Calculated properties

Within CHGNet 0.3.0 (machine-learned potential), PbTe in #194 (-4.5% (0001) biaxial strain) is found to have a lowest optical phonon at the zone centre (negative if imaginary) of 23.04 cm⁻¹. Within PBEsol, Sn2ZrTiO6 in P4/mmm (on the lattice of Pb2ZrTiO6) is found to have a computed smallest direct gap of 1.534 eV. Within PW91, Li2Be2CTe in P4mm (at 20 GPa) is found to have a density of states within about 0.2 eV of the Fermi level of 0.191 states/eV per atom. A two-dimensional (2D) nanosheet of ordered Zn$_{0.5}$Cd$_{0.5}$PS$_{3}$ (strained -1% along both in-plane axes) was studied in PBE, where its hole mass (harmonic mean over directions) equals 0.679 m_e, its energy relative to the unstrained cell equals 2.018 meV/atom and its mean in-plane stress, positive in tension equals -0.888 N/m. Within PBE0@PBE, diopside (CaMgSi$_{2}$O$_{6}$) in #15 is found to have a computed band gap of 8.02 eV. Ga$_{4}$ScAlN$_{6}$ in #8 ([001] axis strained uniaxially by -2.4%) was studied in r2SCAN+D3(BJ)-ATM, where its mean electron effective mass equals 0.24 electron masses. Within PBEsol, Sr2PbSnO6 in I4/m is found to have a mean electron effective mass of 0.26 electron masses. Within PBEsol, GdZnTl in P63/mmc (+0.8% biaxial strain in the (0001) plane) is found to have a largest spin moment on one atom of 6.891 μB and a mean in-plane stress, positive in tension of 1.098 GPa. Within HSE03, ErTaP$_{2}$Cl$_{2}$ in #166 (external pressure of 6 GPa) is found to have a computed band gap of 0.00 eV. Within PBEsol, PbSb2O6-type SrSb2O6 in P-31m (-3% uniaxial strain along [0001], other dimensions held) is found to have a computed smallest direct gap of 3.255 eV. Ni$_{3}$Sn$_{2}$Bi$_{2}$ in #12 (ε$_{biax}$ = +1.5% in the (001) plane, all other strains zero) was studied in PBEsol, where its density of states within about 0.2 eV of the Fermi level equals 0.482 states/eV per atom, its energy relative to the unstrained cell equals 5.446 meV/atom and its mean in-plane stress, positive in tension equals 3.043 GPa. GeSc$_{2}$Sb$_{2}$Te$_{7}$ in #164 was studied in rev-vdW-DF2, where its formation energy equals -0.56 eV per atom.